Calculated properties

| Formula | Symmetry | Case | Functional | Remark | Result |
|---|---|---|---|---|---|
| HfO2 | Pca21 | C on O's site next to Mg on Hf's site, charge +1, spin 1/2, on the O site with 3 Hf at a mean 2.10 Å, about C1 symmetry, nucleus: O with 1 Mg at 2.03 Å and 3 Hf at 2.14 to 2.22 Å, 3.21 Å from the atom with the most spin | PBEsol on HSE06 geometries | the electron may be partly the host's own | a_iso(¹⁷O) -8.50 MHz; ¹⁷O anisotropic hfi parameter (A∥ − a)/2 -2.09 MHz; electric quadrupole interaction constant eQV_zz/h of O-17 1.40 MHz; Voronoi spin population of the atom 0.020 electrons |
| MoSi₂ | No. 180 | C40-type, sheared along [1̄21̄0] on the (0001) plane, remaining stresses relaxed to zero | RPBE | treated as a metal, though r2SCAN gives it a small gap | true shear stress at a shear strain of 24.5% 0.42 GPa |
| h-BN | P63/mmc | B on N's site next to B on N's site, at the measured lattice, charge +1, spin 1/2, about Cs symmetry, nucleus: B with 1 N at 1.33 Å and 2 B at 1.56 to 1.57 Å, 1.56 Å from the atom with the most spin | hybrid DFT (HSE06) | - | ¹¹B quadrupolar coupling constant C_Q -4.06 MHz; electric field gradient asymmetry parameter 0.25; Voronoi spin population of the atom 0.130 electrons; l = 0 projected spin population in the atom's PAW sphere 0.001 electrons; spin-up minus spin-down p occupation in the atom's PAW sphere 0.050 electrons |
| the reaction Al(CH3)2Cl* → Al(CH3)2* + Cl* on Al/Ni-terminated NiAl(110) precovered with 1.2 iPr-dad per nm² | - | 1.64 nm² cell, iPr-dad: 1,4-diisopropyl-1,4-diazabutadiene | optB88-vdW//rev-vdW-DF2 | the same calculation in rev-vdW-DF2 missed its lab check on clean surfaces' barriers; the saddle has no imaginary mode on a rigid slab; the clean surface's cell may differ in width | coverage-induced shift of the transition-state energy from its clean-surface value, both relative to the gas phase -0.37 eV |
| AlSc | No. 221 | freestanding 1.32-nm-diameter nanowire oriented along the [100] direction, 24-atom Al₁₂Sc₁₂ repeat unit, axial transport at 300 K | PBEsol on rescaled r2SCAN geometries | not checked against measurements | ballistic conductance 8.12 G₀; Sharvin conductance per unit area 0.468 ×10¹⁵ S/m²; ballistic conductance per area normalized to the bulk value 1.26; ratio of electrical conductivity to that of the bulk for a common constant relaxation time 0.743; ratio of majority-spin to total ballistic conductance 50 % |
| breaking by F⁻ in the presence of NH₄⁺, in water, of the Si-Si bond of an edge Si(OH)₂-Si on a ten-atom silicon cage capped with H (a (100)-face cluster model of silicon) | - | 3 more waters included explicitly, 1 mol dm⁻³ etchant with its components already associated, proceeds associatively | LC-ωPBE-D3(BJ)/SMD//B3LYP-D4 | this method missed its lab check | Gibbs free energy change from the separated reactants to the product complex at 25 °C -47.2 kJ mol⁻¹ |
| a-Si₃N₄ (4.3 F nm⁻², 4.3 NH nm⁻²) | - | etch step (*N)2(*NH)SiF + HF(g) + HF(g) → (*N)(*NH)SiF2 + *NH + HF(g) (HF breaking the Si-N back bond (to *N), with a second HF as the proton's relay), Si site with initial bond lengths Si-F 1.59 Å and Si-N 1.69, 1.80, 1.84 Å, breaking the 1.80 Å bond, 1.16 nm² cell | HSE06-D3(BJ)//r2SCAN+rVV10 | not checked against measurements; a better way to the gas may need less; a ligand bridges two atoms, which the equation doesn't show; its edge-sharing tetrahedra may be unusually reactive; one patch of a glass that a learned potential made; one site of one small amorphous model; the surface is metastable, as it has a lower form | desorption energy of the gas-phase product 0.50 eV |
| amorphous oxide of In and Ga in the atomic ratio 1:2 | - | Ga atom (bonded to 5 O at 1.84 to 2.00 Å), quenched sample no. 5, free of defects | r2SCAN with semicore states | such values missed their lab check; a learned potential made the glass | ⁷¹Ga quadrupolar coupling constant C_Q -16.8 MHz |
| S substituting for one Si atom at a depth of 2.1 Å in Sc-terminated ScSi(010) | - | unit-cell axes c < a < b | RPBE on rescaled rev-vdW-DF2 geometries | the same calculation in rev-vdW-DF2 missed its lab check on pure metals; run without spin, though it may be magnetic; reference state: run without spin, though it may be magnetic | segregation energy relative to the equivalent site 5.4 Å below the surface (negative if this site is favored) -0.35 eV |
| a-InGaZnO₄ with 6.9 surface OH sites per nm² | - | band of the bend of OH bonded to Ga and In (the higher in wavenumber of 2 such; one mode per cell) at the reacting site after the step O-AlCl2* + H2O → O-AlCl(OH)* + HCl (earlier: AlCl3 monomer binds at O-H and loses Cl as HCl), slab model with a cell area of 1.2 nm² | DFT (PBEsol) | not checked against measurements; one small patch, and a learned potential made the glass; the product may have lower forms; rough, from few k-points | I_IR per cell (in-plane, x + y) 110 km/mol |
| amorphous In-Ga-Zn oxide (In:Ga:Zn = 1:1:2) | - | O atom (bonded to 1 In and 2 Zn; 3.01 Å from the defect) at interstitial H (charge -1; as H on metal; nearest metals Zn at 1.6 Å, Ga at 1.7 Å, Ga at 3.5 Å, In at 3.5 Å and In at 3.6 Å) | HSE06 on r2SCAN geometries | such values missed their lab check; a learned potential made the glass; usually not the lowest form at this charge | C_Q (e²qQ/h) of ¹⁷O 4.49 MHz |
| HfC | No. 225 | under uniaxial tension along [100], all other stress components relaxed | DFT (r2SCAN) | past the first instability in r2SCAN | ε_trans (⊥ load, ⊥ [010]) at ε_axial = +10% -1.4 %; ε_trans (⊥ load, ⊥ [010]) at ε_axial = +12.5% -1.7 %; ε_trans (⊥ load, ⊥ [010]) at ε_axial = +15% -2.0 %; ε_trans (⊥ load, ⊥ [010]) at ε_axial = +17.5% -2.2 %; ε_trans (⊥ load, ⊥ [010]) at ε_axial = +20% -2.4 %; ε_trans (⊥ load, ⊥ [010]) at ε_axial = +22.5% -2.5 % |
| beta-Ga₂O₃ | No. 12 | lithium–beryllium complex (Li(Ga)–Be(Ga)), charge -2, spin 1/2, on the Ga site with 4 O at a mean 1.84 Å and the Ga site with 6 O at a mean 2.00 Å, about C1 symmetry, nucleus: Li with 6 O at 1.97 to 2.29 Å, part of the defect, 2.26 Å from the atom with the most spin | DD-PBE0 on HSE06 geometries | - | isotropic HFCC of ⁷Li -1.21 MHz; ⁷Li dipolar hyperfine coupling T (A∥ = a_iso + 2T) 1.98 MHz; ⁷Li quadrupolar coupling constant C_Q -0.10 MHz; Voronoi spin population of the atom -0.003 electrons |
| HfO₂, tetragonal, S.G. P42/nmc, cation sites 3.12% Y and 3.12% V | - | no applied stress, one SQS realization with cell contents Hf₃₀YVO₆₄ | hybrid DFT (HSE06) | not checked against measurements; the tetragonal cell is distorted, and is tetragonal only on average; the cell is held, and may deform if free | mean optical dielectric constant 4.43 |
| silyl-transfer reaction Al(CH₃)₂Cl + Si₂Cl₆ → Al(SiCl₃)(CH₃)₂ + SiCl₄ in the gas phase | - | - | CCSD(T)//ωB97X-D3(BJ) | not checked against measurements | 298 K reaction enthalpy 69.0 kJ mol⁻¹ |
| zinc-blende GaP | F-43m | P on Ga's site, net spin 0 μB at charge 0 and 1 μB at charge -1 | DFT (r2SCAN) | such values missed their lab check | luminescence band width at 0 K for capture of a hole by the defect with charge -1 0.18 eV |
| (111) face of bare aluminum | - | ordered monolayer of the carboxylic acid C5H10O2 (R-COOH → RCOO* + ½ H2, R = butyl), coverage 4.15 molecules nm⁻², 2 per surface cell | r2SCAN+rVV10 on rev-vdW-DF2 geometries | not checked against measurements | bare-substrate work function 4.15 eV |
| low-cristobalite SiO₂(101) (single-silanol coverage: 4.9 nm⁻²) | - | band of the rock of CH2 bonded to two C (mixed with the rock of CH3 bonded to C; one mode per cell) at the reacting site before the step O-Ru(EtCp)* + N2H4 → O-Ru(NHNH2)* + EtCpH (earlier: Ru(EtCp)(dmpd) binds at O-H and loses dmpd as Hdmpd; dmpd = 2,4-dimethylpentadienyl), slab model with a cell area of 1.6 nm² | DFT (PBEsol) | such values missed their lab check in r2SCAN+rVV10; another conformer than in r2SCAN+rVV10 | vibrational frequency in the harmonic approximation 756 cm-1 |
| thermal TiI₄–SiH₂Cl₂ ALD cycle for TiSi₂ on the Si/Ti-terminated (131) face of C54-TiSi₂ (a < b < c) | - | doses: 10 Pa for 2 s then 100 Pa for 10 s, with 5 s purges | a mean-field microkinetic model on RPBE//rev-vdW-DF2 (worse than guessing on published processes) | this model missed its lab check; some by-products' volatility is assumed; saturation is unsure, as dense layers rebuild the surface | ALD window start temperature (temperature scan 50 to 400 °C) 250 °C |
| amorphous oxide of In and Ga in the atomic ratio 1:1 | - | O atom (bonded to 1 In and 2 Ga; to 2 In and 2 Ga without the defect; 3.89 Å from the defect) at an O vacancy (charge +2; the missing O was bonded to 3 Ga; nearest metals Ga at 2.2 Å, Ga at 2.2 Å, Ga at 2.8 Å, Ga at 2.9 Å and Ga at 3.5 Å) | LAK on r2SCAN geometries | such values missed their lab check; a learned potential made the glass | C_Q (e²qQ/h) of ¹⁷O 3.53 MHz |
| adsorbed TDMAHf on an adsorbate-free TaC(100) surface | - | molecular adsorption, coverage 0.78 nm⁻² | vdW-DF2 | the same calculation in r2SCAN+rVV10 missed its lab check | adsorption energy E_ads (negative = exothermic) -2.09 eV |
| Σ11 (113)[1-10] symmetric tilt grain boundary in fcc Ir | - | stretched perpendicular to the GB plane at 0 K, in-plane lattice parameters fixed, bicrystal of 22 sites, 2.7 Å minimum width, GBs 13 Å apart, energy cutoff of 450 eV, strain measured from the undoped bicrystal length, tension taken as positive | DFT (PBEsol) | - | σ_nn(ε = 18%) 28.8 GPa |
| amorphous oxide of Ga and Zn in the atomic ratio 1:1 | - | O atom (bonded to 2 Ga and 1 Zn at 1.81 to 2.06 Å), quenched sample no. 3, free of defects | LAK on r2SCAN geometries | such values missed their lab check; a learned potential made the glass | C_Q (e²qQ/h) of ¹⁷O 4.25 MHz |
| hexagonal La₂O₃ | - | oxygen–hafnium complex (Oᵢ–Hf(La)), charge 0, spin 1/2, about Cs symmetry, nucleus: La with 8 O at 2.38 to 2.97 Å, 2.97 Å from the atom with the most spin, mean of 2 alike | PBEsol on HSE06 geometries | this charge is never the stable one | Voronoi spin population of the atom -0.007 electrons |
| HfSiO4 | I41/amd | Bi on Hf's site, net spin 1 μB at charge 0 and 0 μB at charge -1 | hybrid DFT (HSE06) | - | trap level E_t − E_v (-1/0) 2.06 eV; trap depth E_c − E_t (-1/0) 5.18 eV |
| TiZrPb₂O₆ | No. 160 | manganese-on-zirconium substitution (Mn(Zr)) | hybrid DFT (HSE06) | a charge may not be stable; a further charge may be stable; this method missed its lab check | highest stable charge state 3 e |
| polar o-phase HfO₂ (Pca21, No. 29) with Se at an anion-site fraction of 1.56% | - | zero stress, Hf₃₂O₆₃Se supercell, homogeneous switching via Pbcm with O atoms crossing the cation planes | DFT (LDA) | the same calculation in r2SCAN+rVV10 missed its lab check; real films switch at far lower fields | homogeneous-switching coercive field from the path's steepest slope, forward 16.4 MV/cm; theoretical intrinsic coercivity from the steepest slope of the polarization-reversal path, backward 16.3 MV/cm |
| homogeneous gas-phase addition reaction Nb((CH₃)₃CN)(N(CH₃)₂)3 + BCl₃ → Nb(BCl₂NC(CH₃)₃)(N(CH₃)₂)3Cl | - | - | ωB97X-D3(BJ) | a species has a lower, rearranged form | entropy change of the reaction at 298 K and 1 bar -204.1 J/(mol K); zero-point energy correction to the reaction enthalpy 15.2 kJ mol⁻¹ |
| hydroxylated bixbyite In2O3(111), with 3.4 bridging OH per nm² | - | band of the O-H stretch of weakly hydrogen-bonded OH bonded to three In (one mode per cell) at the reacting site after the step O-H* + HfCl4 → O-HfCl3* + HCl, 1.8 nm² cell | r2SCAN+rVV10 | such values missed their lab check in r2SCAN+rVV10; the product may have lower forms | vibrational frequency in the harmonic approximation 3647 cm-1; vibrational wavenumber in the harmonic approximation with hydrogen exchanged for deuterium 2656 cm-1 |
| bare monoclinic ZrO2(-111) | - | recoil ejection of O from the surface, kick 25° from the outward normal at a random open azimuth to the O atom, which has 2 O-Zr bonds to the surface and is outermost, 1.33 nm² cell at 0 K | RPBE on r2SCAN geometries | not checked against measurements | unrelaxed removal energy of neutral O (all atoms fixed) 8.94 eV |
| wurtzite AlN | No. 186 | lithium-on-aluminum substitution (Li(Al)), charge -1, spin 1/2, about C3v symmetry, nucleus: Li with 4 N at 1.95 to 2.37 Å, part of the defect, 2.37 Å from the atom with the most spin | r2SCAN on HSE06 geometries | - | isotropic HFCC of ⁷Li -5.53 MHz; ⁷Li dipolar hyperfine coupling T (A∥ = a_iso + 2T) 2.18 MHz; ⁷Li quadrupolar coupling constant C_Q -0.40 MHz; Voronoi spin population of the atom 0.016 electrons |
| germanium (111) surface, fully chlorine-terminated with one Cl per top Ge atom, after adsorbing 1.6 Cl per nm² | - | reaction HCl(g) → Cl(surface) + 1/2 H2(g), in-plane supercell area: 1.25 nm2 | rev-vdW-DF2//r2SCAN+rVV10 | r2SCAN+rVV10 missed its lab check on metals; a rebuilt layer, which a real surface needn't reach | mean energy of reaction for building up this coverage from zero 0.23 eV |